First-principles data

HfTa2W3 (space group Cmm2) / PET-OMAD-S (machine-learned potential) (remark: without LO-TO splitting) / maximum zone-center phonon frequency (no LO-TO splitting): 195 cm^-1
trigonal Ag5Cu (space group P-3m1) / DFT-PBEsol (remark: without LO-TO splitting) / maximum zone-center phonon frequency (no LO-TO splitting): 211 cm^-1
half-Heusler TaIrGe, under biaxial strain of -2% in the (110) plane / DFT-PBEsol (remark: without LO-TO splitting) / maximum zone-center phonon frequency (no LO-TO splitting): 225 cm^-1
tetragonal SrHfPtAs2 (space group I-4m2) / vdW-DF-cx (remark: without LO-TO splitting) / maximum zone-center phonon frequency (no LO-TO splitting): 214 cm^-1
tetragonal FeCo2PdN (space group P4/mmm) / DFT-PBEsol (remark: without LO-TO splitting) / maximum zone-center phonon frequency (no LO-TO splitting): 618 cm^-1
orthorhombic BeZn4SeTe4 (space group Imm2), under biaxial strain of +0.75% in the (001) plane / DFT-PBEsol (remark: without LO-TO splitting) / maximum zone-center phonon frequency (no LO-TO splitting): 444 cm^-1
Ca2MnO3 (space group Immm) / CHGNet 0.3.0 (machine-learned potential) (remark: without LO-TO splitting) / maximum zone-center phonon frequency (no LO-TO splitting): 593 cm^-1
trigonal Ga4P2AsSb (space group P3m1), uniaxial [1-100] strain of -1% / SG4 (remark: without LO-TO splitting) / maximum zone-center phonon frequency (no LO-TO splitting): 363 cm^-1
Sr2AsBr (space group R-3m), +2.4% biaxial strain in the (0001) plane / DFT-PBEsol (remark: without LO-TO splitting) / maximum zone-center phonon frequency (no LO-TO splitting): 148 cm^-1
rhombohedral LaLu3O6 (space group R3), at the lattice parameters of LaY3O6 / DFT-PBEsol (remark: without LO-TO splitting) / maximum zone-center phonon frequency (no LO-TO splitting): 564 cm^-1
cubic Cs2AgScCl6 (space group Fm-3m) / DFT-PBEsol (remark: without LO-TO splitting) / maximum zone-center phonon frequency (no LO-TO splitting): 297 cm^-1
rhombohedral cadmium germanium nitride (CdGeN2) (space group R-3m) / PET-OMat-S (machine-learned potential) (remark: without LO-TO splitting) / maximum zone-center phonon frequency (no LO-TO splitting): 872 cm^-1
trigonal B2Al4Sb5As (space group P3m1) / DFT-PBEsol (remark: without LO-TO splitting) / maximum zone-center phonon frequency (no LO-TO splitting): 576 cm^-1
orthorhombic La4PtIn3 (space group Pmm2) / DFT-PBEsol (remark: without LO-TO splitting) / maximum zone-center phonon frequency (no LO-TO splitting): 153 cm^-1
tetragonal MgCdZn2S4 (space group P-42m), under biaxial strain of +2% in the (001) plane / DFT-PBEsol (remark: without LO-TO splitting) / maximum zone-center phonon frequency (no LO-TO splitting): 345 cm^-1
trigonal Cs4Sn3PbSb4 (space group P3m1), under biaxial strain of -2.4% in the (10-10) plane / DFT (r2SCAN) (remark: without LO-TO splitting) / maximum zone-center phonon frequency (no LO-TO splitting): 162 cm^-1
Ba2IrZnO6 (space group Fm-3m), -1% biaxial strain in the (001) plane / PET-OMat-S (machine-learned potential) (remark: not the ground state; without LO-TO splitting) / maximum zone-center phonon frequency (no LO-TO splitting): 711 cm^-1
trigonal Cd3Mg3S2Se4 (space group P-3m1) / DFT (r2SCAN) (remark: without LO-TO splitting) / maximum zone-center phonon frequency (no LO-TO splitting): 325 cm^-1
cubic Sr3GaO (space group Pm-3m) / DFT-PBEsol (remark: without LO-TO splitting) / maximum zone-center phonon frequency (no LO-TO splitting): 241 cm^-1
monoclinic Au2InAlS2Se2 (space group C2), under biaxial strain of -2% in the (010) plane / DFT (r2SCAN) (remark: without LO-TO splitting) / maximum zone-center phonon frequency (no LO-TO splitting): 464 cm^-1
rhombohedral Ti2PdAl3 (space group R-3m), at the lattice parameters of Zr2PdAl3 / MACE-MPA-0 (machine-learned potential) (remark: without LO-TO splitting) / maximum zone-center phonon frequency (no LO-TO splitting): 330 cm^-1
orthorhombic carbon diselenide (CSe2) (space group Cmce) / HSE06+D3 (remark: without LO-TO splitting) / maximum zone-center phonon frequency (no LO-TO splitting): 1336 cm^-1
tetragonal SrPdAuSi2 (space group I-4m2), uniaxial [110] strain of +2.4% / DFT-PBEsol (remark: without LO-TO splitting) / maximum zone-center phonon frequency (no LO-TO splitting): 355 cm^-1
monoclinic Na2LaBiSe4 (space group P2/m) / DFT (r2SCAN) (remark: without LO-TO splitting) / maximum zone-center phonon frequency (no LO-TO splitting): 180 cm^-1
NbS (space group P-6m2), -1% biaxial strain in the (10-10) plane / DFT-PBEsol (remark: without LO-TO splitting) / maximum zone-center phonon frequency (no LO-TO splitting): 384 cm^-1
rhombohedral In5N2P2As (space group R3m), under biaxial strain of +1.6% in the (0001) plane / DFT-PBEsol (remark: without LO-TO splitting) / maximum zone-center phonon frequency (no LO-TO splitting): 506 cm^-1
rhombohedral SrNiCuAl (space group R3m) / DFT-PBEsol (remark: without LO-TO splitting) / maximum zone-center phonon frequency (no LO-TO splitting): 345 cm^-1
tetragonal ScZr2Zn (space group I-4m2) / hybrid DFT (HSE06) (remark: without LO-TO splitting) / maximum zone-center phonon frequency (no LO-TO splitting): 236 cm^-1
monoclinic Mg2Cd3ZnO6 (space group C2) / DFT (r2SCAN) (remark: without LO-TO splitting) / maximum zone-center phonon frequency (no LO-TO splitting): 639 cm^-1
monoclinic Rb2LaBiS4 (space group P2/m) / SevenNet-l3i5 (machine-learned potential) (remark: without LO-TO splitting) / maximum zone-center phonon frequency (no LO-TO splitting): 242 cm^-1
orthorhombic Mg2PdO4 (space group Cmmm) / SevenNet-l3i5 (machine-learned potential) (remark: without LO-TO splitting) / maximum zone-center phonon frequency (no LO-TO splitting): 562 cm^-1
monoclinic CsNaZnO2 (space group C2/c) / r2SCAN+D3(BJ) (remark: without LO-TO splitting) / maximum zone-center phonon frequency (no LO-TO splitting): 517 cm^-1